compound	space group	functional	remark	net spin moment [μB per atom]	expt.
orthorhombic sodium magnesium fluoride (NaMg₂F₅)	Cmcm	DFT (r2SCAN)	-	0.0	-
ScNi4P3	P4/mmm	DFT (r2SCAN)	-	0.0	-
Sb2OSeS	C2/m	HSE06+D3	-	0.0	-
orthorhombic sodium zinc selenide (Na₂ZnSe₂)	Ibam	r2SCAN+rVV10	-	0.0	-
orthorhombic barium strontium lead oxide (BaSrPb₂O₆)	Pmn2₁	DFT (r2SCAN)	-	0.0	-
triclinic iron vanadate	-	r2SCAN+U	-	0.0	-
BiAl2S4	P4/nnc	DFT (r2SCAN)	-	0.0	-
orthorhombic Dy-Ga compound Dy₃Ga₄	Immm	DFT (r2SCAN)	4f moments left out; the magnetic order is undecided	0.1	-
rhombohedral thorium niobium carbide (ThNbC₂)	R-3m	r2SCAN+rVV10	-	0.0	-
orthorhombic lithium magnesium hydride (Li₂MgH₄)	Cmmm	r2SCAN+rVV10	-	0.0	-
monoclinic strontium tungsten oxide (SrW₂O₆)	C2/m	r2SCANh	-	0.0	-
monoclinic In₂Te₅ (diindium pentatelluride)	C2/m	r2SCAN+rVV10	-	0.0	-
KNd2NbO6	P21/c	DFT (r2SCAN)	4f moments left out	0.0	-
Ti2Ge3	Cmce	DFT (r2SCAN)	-	0.0	-
GdNi2	Fd-3m	DFT (r2SCAN)	-	2.4	saturation moment per atom 2.37 μB (cubic, low temperature, magnetization)
trigonal vanadium ruthenium silicide (V₂Ru₃Si)	P-3m1	DFT (r2SCAN)	-	0.0	-
Ta6Nb5Rh	Immm	DFT (r2SCAN)	-	0.0	-
Nb2CuAl3	R-3m	DFT (r2SCAN)	-	0.0	-
orthorhombic rubidium silver niobium selenide (Rb₂AgNbSe₄)	Fddd	DFT (r2SCAN)	-	0.0	-
monoclinic Cd₄SiSe₆	Cc	r2SCAN+rVV10	-	0.0	-
layered perovskite Ca₃Ti₂O₇	-	HSEsol	-	0.0	-
TmScIn	P63/mmc	DFT (r2SCAN)	4f moments left out	0.3	-
hcp nickel	P6₃/mmc	DFT (r2SCAN)	-	0.7	Ni (Fm-3m): saturation moment per atom 0.616 μB (near 0 K)
tetragonal ruthenium niobium oxide (RuNbO₄)	I4₁md	DFT (r2SCAN)	the magnetic order is undecided	0.2	-
monoclinic thallium manganese sulfide (Tl₂Mn₃S₆)	C2/m	DFT (r2SCAN)	-	1.0	-
monoclinic lithium titanium antimonide (Li₁₁TiSb₅)	Cm	DFT (r2SCAN)	-	0.0	-
Ba3PdIn2	C2/c	DFT (r2SCAN)	-	0.0	-
orthorhombic Er-Ni-Ga compound Er₄Ni₃Ga	Pmm2	DFT (r2SCAN)	4f moments left out	0.0	-
monoclinic thulium gallium germanide (Tm₂GaGe)	P2₁/m	DFT (r2SCAN)	4f moments left out	0.0	-
tetragonal lithium magnesium tin sulfide (Li₂MgSnS₄)	I-4	DFT (r2SCAN)	-	0.0	-
tetragonal Sc-Ag-Zn compound Sc₄Ag₃Zn	P4/mmm	DFT (PBEsol)	-	0.0	-
tetragonal Fe-Co compound Fe₈Co	I4/mmm	DFT (r2SCAN)	-	2.6	-